DFT results

the Σ49 (853)[-111] symmetric tilt grain boundary in bcc Ta; DFT-r2SCAN (remark: not checked against measurements); work of separation relative to the crystal's relaxed free surfaces: 4.62 J/m²; work of separation of the perfect crystal along the grain boundary planes: 5.72 J/m²
Hf(OEt)4 adsorbed on Si(100)-(2×1), with one H on each dimer atom, molecularly adsorbed at 0.42 per nm²; r²SCAN+rVV10; sum of the net atomic Bader charges over the adsorbate: -0.02 e; E_vac(after adsorption) − E_vac(before adsorption): -0.23 eV
gaseous MnO2F, name: fluorodioxomanganese; binary-encounter-Bethe (BEB) theory on Hartree-Fock orbitals with an ωB97M-V threshold (remark: not checked against measurements; its ionization threshold is unsure; Hartree-Fock's electronic state may differ from DFT's; a ground state's spin is unsure); peak total electron-impact ionisation cross-section: 5.81 Å²; electron energy at the peak of the ionisation cross section: 120 eV
hydrogen interstitial (H_i) in amorphous In-Zn oxide with In:Zn = 1:1, simulation cell of 162 atoms, sample ID 5, Fermi level at the conduction band bottom, energies vs. ½H2; DD-PBE0 (remark: a learned potential made the glass; the activation energy is too high, to judge by measurements); formation energy of the most stable site plus percolation barrier for migration, charge +1: 0.16 eV
clean W(110), MoOCl4 adsorbed on a full inhibitor layer of ethanol (bound by EtOH → C2H5O* + ½ H2; 6.7 per nm²), less one molecule per cell,, lateral cell area: 1.48 nm²; transition-state theory on optB88-vdW//r²SCAN+rVV10 (remark: not checked against measurements; the inhibitors move aside, over an unknown barrier; the reference layer relaxed to a lower form; with estimated vibrations); activation energy for molecular desorption from the Arrhenius equation at 400 °C: 3.40 eV; log10 of the molecular desorption rate constant in s⁻¹ at 250 °C: -14.8; log10 of the molecular desorption rate constant in s⁻¹ at 400 °C: -7.5; log10 of the molecular desorption rate constant in s⁻¹ at 550 °C: -2.9
amorphous indium zinc oxide with an atomic In:Zn ratio of 1:3, O atom (neighbours Zn at 2.01 Å (which has 3 O), Zn at 2.07 Å (4 O), Zn at 2.15 Å (4 O), In at 2.16 Å (5 O); 1.75 Å from the defect) at an O vacancy holding one H (charge +1; as H on metal; the missing O was bonded to 1 In and 3 Zn; nearest metals Zn at 1.7 Å, In at 2.1 Å, Zn at 2.2 Å, Zn at 2.5 Å and Zn at 3.1 Å); DFT-r2SCAN (remark: not checked against measurements; a learned potential made the glass; without the cell's charged background, about 0.2 eV higher per unit of positive charge; with the core hole its sign may differ); ΔE_B(O 1s, initial state) with respect to the pristine-film O average: 0.51 eV; O 1s binding energy shift in the initial-state approximation, relative to the same atom without the defect: 0.57 eV
4H-silicon carbide [P63mc, no. 186], B on the C site, Wyckoff 2a site with 4 Si neighbours, mean distance 1.89 Å, under the most favourable growth conditions, Δμ_B = -0.06 eV and Δμ_C = -0.59 eV relative to the elemental phases; r²SCAN with HSE06 band edges (remark: not checked against measurements); E_f(q = 0, E_F = E_VBM): 2.03 eV; E_f(q = -1, E_F = E_VBM): 2.88 eV; ΔH_f (E_F = E_VBM + E_g/2): 1.31 eV
aqueous [IrCl6]³⁻, octahedral, singlet; ωB97M-V/SMD//B3LYP-D4 with no outer waters; WBI(Ir–Cl): 0.45
vapor-phase conversion of TaF5 and Zn(C2H5)2 into Ta(C2H5)F4 and Zn(C2H5)F by exchange of ligands; collision-limit rate theory on CCSD(T)//ωB97X-D3(BJ) (remark: not checked against measurements; no saddle was found, and the real rate may be far lower); upper limit to log₁₀ k at 100 °C (high-pressure limit, k in cm³ molecule⁻¹ s⁻¹): -16.0; upper limit to log₁₀ k at 200 °C (high-pressure limit, k in cm³ molecule⁻¹ s⁻¹): -14.5; upper limit to log₁₀ k at 300 °C (high-pressure limit, k in cm³ molecule⁻¹ s⁻¹): -13.5; upper limit to log₁₀ k at 400 °C (high-pressure limit, k in cm³ molecule⁻¹ s⁻¹): -12.8
hexagonal gallium nitride (GaN) [P63mc, no. 186], inversion boundary (IDB* model) with (10-10) boundary plane, 3% compressive strain normal to the plane, including the work done against the constant normal stress, periodic repeat of 30 Å; TASK on r²SCAN geometries (remark: not checked against measurements; a shift away from the gap comes only from the repetition); theoretical decrease in band gap: -0.026 eV; ΔE_v relative to the perfect crystal: -0.006 eV; conduction band offset relative to the perfect crystal (positive upward): 0.020 eV
decomposition of adsorbed BHN(C(CH3)(NCH3))(CH3) to adsorbed BN(C(CH3)(NCH3))(CH3) and adsorbed H over Co(0001); harmonic transition-state theory on optB88-vdW//rev-vdW-DF2 (remark: the same calculation in rev-vdW-DF2 missed its lab check on barriers); log10 of the reverse rate constant in s⁻¹ at 300 °C, per site at unit coverages: 8.1
α-AlF3 (01-12) surface with one additional AlF3 unit on it, ligand transfer F* + SiHCl(CH3)2 → H* + SiFCl(CH3)2, which hands H to the added Al atom (originally bonded to 5 F), lateral cell area of 1.92 nm²; transition-state theory on HSE06-D3(BJ)//r²SCAN+rVV10 (remark: r2SCAN+rVV10 missed its lab check on barriers; a lower path may exist; the barrier may be largely the molecule's release from another site); log10 of the rate per vacant site in s⁻¹ for barrier crossing from the gas phase, 1 Torr and 150 °C: -11.8; log10 of the rate per vacant site in s⁻¹ for barrier crossing from the gas phase, 1 Torr and 250 °C: -9.6; log10 of the rate per vacant site in s⁻¹ for barrier crossing from the gas phase, 1 Torr and 350 °C: -8.0; log10(k/s⁻¹) from the adsorbed state at 150 °C: -10.9; log10(k/s⁻¹) from the adsorbed state at 250 °C: -6.5; log10(k/s⁻¹) from the adsorbed state at 350 °C: -3.5
amorphous In-Ga-Zn oxide (In:Ga:Zn = 10:1:1), O atom (bonded to 4 In at 2.16 to 2.22 Å), defect-free, quenched sample 4; LAK on r²SCAN geometries (remark: such values missed their lab check; a learned potential made the glass); ¹⁷O NMR quadrupolar coupling parameter C_Q: 2.15 MHz
Cu2O(100) slab with 5.6 bridge-bonded OH per nm² (native Cu oxide model), reaction Ru(cymene)(chd) → Ru(cymene)* + chd (with one of the surface's OH pulled off it and onto the Ru in the product's settled form; Ru(cymene)(chd) = (1,3-cyclohexadiene)(p-cymene)ruthenium), lateral cell area: 1.43 nm²; rev-vdW-DF2//r²SCAN+rVV10 (remark: r2SCAN+rVV10 missed its lab check on barriers; a higher saddle may lie on the way; a lower path may exist; the saddle may be that of another motion); E_TS − E(separated reactants): 1.46 eV
a-Si3N4 slab terminated by NH2 (4.3 nm⁻²) and NH (4.3 nm⁻²), reaction C5H9O2* + H2 → tBuCOOH + H* at a full inhibitor layer of pivalic acid (bound by tBuCOOH + NH2* → C5H9O2* + NH3; 3.4 per nm²), 1.16 nm² slab cell, gas phase at 10 Pa; transition-state theory on HSE06-D3(BJ)//r²SCAN+rVV10 (remark: r2SCAN+rVV10 missed its lab check on layers' densities and losses; a higher saddle may lie on the way; its edge-sharing tetrahedra may be unusually reactive; one patch of a glass that a learned potential made; the slab has a lower form); log10(k_−1/s⁻¹) for the reverse step at 250 °C: -4.8; log10 of the reactive sticking probability at 250 °C: -21.7
amorphous gallium zinc oxide with an atomic Ga:Zn ratio of 1:2, Ga atom (bonded to 5 O; 3.77 Å from the defect) at interstitial H (charge -1; as H on metal; nearest metals Zn at 1.6 Å, Zn at 1.7 Å, Zn at 2.9 Å, Ga at 3.0 Å and Zn at 3.2 Å); DFT-r2SCAN (remark: not checked against measurements; a learned potential made the glass; usually not the lowest form at this charge; without the cell's charged background, about 0.2 eV higher per unit of positive charge; with the core hole its sign may differ); ΔE_B(Ga 1s, initial state) with respect to the pristine-film Ga average: 0.13 eV; Ga 1s binding energy shift in the initial-state approximation, relative to the same atom without the defect: 0.02 eV
orthorhombic disilicon dinitride oxide (Si2N2O) [Cmc21, no. 36], Cu on the Si site, charge -1, spin 1, about C1 symmetry, nucleus: Si with 1 O at 1.59 Å and 3 N at 1.74 Å, 3.06 Å from the atom with the most spin; DD-PBE0 on HSE06 geometries (remark: the isotropic part lacks core polarization); ²⁹Si isotropic hyperfine coupling constant: -5.76 MHz; axial component b of the ²⁹Si hyperfine tensor (A∥ = a + 2b): -1.18 MHz
SiCl3N(CH3)2(ads) → SiCl2N(CH3)2(ads) + Cl(ads) on NiSi(111) with mixed Ni/Si termination; harmonic transition-state theory on optB88-vdW//rev-vdW-DF2 (remark: the same calculation in rev-vdW-DF2 missed its lab check on barriers; the saddle is mainly another motion than the bond's breaking); 200 °C forward rate constant, log10(k/s⁻¹): 8.9; 300 °C forward rate constant, log10(k/s⁻¹): 9.5; 400 °C forward rate constant, log10(k/s⁻¹): 9.9; log10 of the reverse rate constant in s⁻¹ at 300 °C, per site at unit coverages: -5.4; log10 of the reaction probability per incident gas molecule at 300 °C: -2.6
t-zirconium dioxide, Ni at an interstitial site; DFT-r2SCAN (remark: a lower state may be missing); local magnetic moment on the Ni atom in charge state +1, within its PAW sphere: 0.87 μ_B
C–Re pair (neutral atoms, isolated), zero of energy at infinitely separated atoms, lowest electronic state obtained; scalar-relativistic ωB97M-V (remark: not checked against measurements); pair potential V(r) at r = 0.2 Å: 7129.4 eV; pair potential V(r) at r = 0.25 Å: 4350.8 eV; pair potential V(r) at r = 0.3 Å: 2838.8 eV; pair potential V(r) at r = 0.35 Å: 1915.4 eV; pair potential V(r) at r = 0.4 Å: 1324.4 eV; pair potential V(r) at r = 0.45 Å: 940.1 eV
rock salt-type AlN:Zn,V (16.7% Zn, 8.33% V, relative to all cations), zero pressure, one Al36Zn8V4N48 SQS; r²SCAN+rVV10; effective number of nearest neighbors of N: 5.6; average bond length of N: 2.031 angstrom
a-SiN:H with 20 at.% H (Si44N62H26 model), one CO2 molecule, lowest-energy interstitial site of one cell, centre 2.26 Å from the nearest pristine host atom, shortest contact with the host O···H 2.23 Å, static configuration; r²SCAN+rVV10 (remark: the glass is a bond-switching model; for the intact gas, which may also react with the glass); maximum guest harmonic frequency in the frozen-host approximation: 2400 1/cm; 2nd highest harmonic frequency of the guest (host atoms fixed): 1350 1/cm; 3rd highest harmonic frequency of the guest (host atoms fixed): 630 1/cm; harmonic vibrational frequency of the guest's 4th highest mode with the glass atoms frozen: 610 1/cm; harmonic vibrational frequency of the guest's 5th highest mode with the glass atoms frozen: 120 1/cm; harmonic vibrational frequency of the guest's 6th highest mode with the glass atoms frozen: 90 1/cm
amorphous HfO2 with 6.7 OH per nm², inhibitor layer of HCOOH (bound by HCOOH + OH* → CHO2* + H2O), 1.19 nm² cell; ωB97M-V//r²SCAN+rVV10 (remark: r2SCAN+rVV10 missed its lab check on layers' densities and losses; one patch of a glass that a learned potential made); saturation uptake per unit area, until sites run out or further molecules gain over 1.0 eV less than the first: 6.7 molecules per nm²
reaction RhF2(a) → RhF(a) + F(a) on RhSi(011) in the MnP structure with Si termination (axes b < a < c); harmonic transition-state theory on optB88-vdW//rev-vdW-DF2 (remark: the same calculation in rev-vdW-DF2 missed its lab check on barriers; a bond is so stretched that an adsorbate may be little more than its pieces; the barrier may be too low, as DFT didn't follow the whole path; no saddle, as the path falls straight to the products; a reactant or product has no intact minimum); log10 of the reverse rate constant in s⁻¹ at 300 °C, per site at unit coverages: -0.7
gas-phase reaction Rh(EtCp)(CO)2 + NH3 → Rh(NH2)(CO)2 + EtCpH; CCSD(T)//PBE0-D3(BJ) (remark: not checked against measurements); ΔH_rxn at 298 K: 193.2 kJ/mol
interstitial hydrogen near the interface between SiO2 and Si(110), 1.5 Å from interface 1 into the Si, q = +1: bonded to 2 Si, q = -1: bonded to 1 Si; TASK (remark: one site in one model; a metastable level in HSE06; its depth differs with its charge; the same calculation in HSE06 missed its lab check); thermodynamic transition level ε(0/-1) relative to the Si valence band maximum: 0.55 eV
polar orthorhombic (Pca21) Hf0.5Zr0.5O2 with Ca on 3.12% of the cation sites and compensating vacancies on 1.56% of the O sites, clamped to the polar phase's (001) plane at +1% biaxial strain, in its own lowest orientation, one quasi-random Zr16Hf15CaO63 cell; r²SCAN+rVV10 (remark: not checked against measurements); energy relative to the polar orthorhombic Pca2_1 film: -5.7 meV per formula unit
Cl-terminated Ge(111) with one Cl per top-layer Ge atom, etch step (*Ge)2GeCl2 + HCl(g) → (*Ge)GeCl3 + *GeH (HCl breaking the Ge-Ge back bond; once the site has reacted with 1 HCl), lateral cell area of 1.25 nm²; r²SCAN+rVV10 (remark: includes the strain of a crowded layer; other bonds change too; the product isn't quite the equation's); zero-point energy correction to the reaction energy, from separated reactants to product: 0.01 eV
the gas-phase reaction SiH3Br → SiHBr + H2; PBE0-D3(BJ); ν_imag of the transition state (magnitude): 1209 1/cm; shortest Si-H distance in the transition state (breaking bond): 1.513 Å; longest Si-H distance in the transition state (breaking bond): 1.653 Å; hydrogen–hydrogen distance in the transition state (bond being made): 1.212 angstrom
gas-phase dissociative ionization e⁻ + SiMe2(OH) → SiMe2 + OH⁺ + 2 e⁻; PBE0-D3(BJ)//ωB97X-D3(BJ) (remark: not checked against measurements); thermochemical threshold at 0 K: 17.32 eV
cubic cobalt aluminide (CoAl) [Pm-3m, no. 221], unsupported 3.02-nm-thick nanosheet with (111) faces, made, 37 atomic layers, Al-terminated on both sides, T = 300 K, transport along [1-21]; r²SCAN on rescaled PBEsol geometries (remark: not checked against measurements); ballistic conductance per unit width G/W: 14.2 G₀/nm; conductance per unit cross-section in the ballistic limit: 0.364 ×10¹⁵ S/m²; ballistic conductance per area normalized to the bulk value: 0.941; (σ/τ)/(σ/τ)_bulk at equal constant τ: 0.699
interstitial H near the interface of SiO2 on Si0.75Ge0.25(110) strained to Si, 0.6 Å into the Si0.75Ge0.25 from interface 2, bonded to 1 O at charge +1, bonded to 1 Si at charge -1; DFT-r2SCAN (remark: one site in one model; shallow levels aren't counted; its depth differs with its charge); lowest-energy charge state with the Fermi level at the Si0.75Ge0.25 valence band edge: 1 e; thermodynamically stable charge state at E_F = E_CBM in Si0.75Ge0.25: -1 e